Calculated properties

Q: What does r2SCAN on HSE06 geometries give for the Sc(Al)–Zr(Al) center in wurtzite aluminum nitride in P63mc (charge 0, spin 1/2, about C1 symmetry, nucleus: Zr with 4 N at 2.04 to 2.12 Å, part of the defect and with the most spin)?
A: The atomic spin population (Voronoi partitioning) is 0.313 electrons.

Task: estimate the r2SCAN on HSE06 geometries result for the Sc(Hf)–Cu(i) center in m-hafnium oxide (charge +1, spin 1/2, about C1 symmetry, nucleus: Cu with 4 O at 1.90 to 1.93 Å, 1 Sc at 2.51 Å and 1 Hf at 2.59 Å, part of the defect and with the most spin).
Answer: atomic spin population (Voronoi partitioning) 0.577 electrons